When a Fe_i center in zinc-blende gallium arsenide (F-43m) (charge +1, spin 3/2, about C3v symmetry, nucleus: As with 4 Ga at 2.47 to 2.53 Å and 1 Fe at 2.78 Å, 2.78 Å from the atom with the most spin, mean of 3 alike) is calculated with HSE06 (remark: the isotropic part lacks core polarization; in a test radical the isotropic part was over 25% off the all-electron value), the principal ⁷⁵As hyperfine value (smallest in size) is 27.0 MHz, the principal ⁷⁵As hyperfine value (middle in size) is 27.7 MHz and the principal ⁷⁵As hyperfine value (largest in size) is 32.6 MHz.